When Re20Zn3Al7 (P4/mmm) is calculated with r2SCAN+rVV10, the work of adhesion W_ad on MgO(001) (r2SCAN+rVV10) is 2.70 J/m² and the r2SCAN+rVV10 wetting ratio with MgO(001) is 0.55.

When Ti2NbC3 (Pnma) is calculated with r2SCAN+rVV10, the work of adhesion W_ad on MgO(001) (r2SCAN+rVV10) is 2.27 J/m².

We ran r2SCAN+rVV10 on PaTe (Pm3̄m, #221) (partner: MgO(001)) and found that its work of adhesion W_ad on MgO(001) (r2SCAN+rVV10) is 0.64 J/m², its r2SCAN+rVV10 wetting ratio with MgO(001) is 0.33 and its r2SCAN+rVV10 interface energy with MgO(001) is 1.59 J/m².

We ran r2SCAN+rVV10 on Ti₄Re₂Co₃Be (P4/mmm, #123) (partner: MgO(001)) and found that its work of adhesion W_ad on MgO(001) (r2SCAN+rVV10) is 2.57 J/m² and its r2SCAN+rVV10 wetting ratio with MgO(001) is 0.48.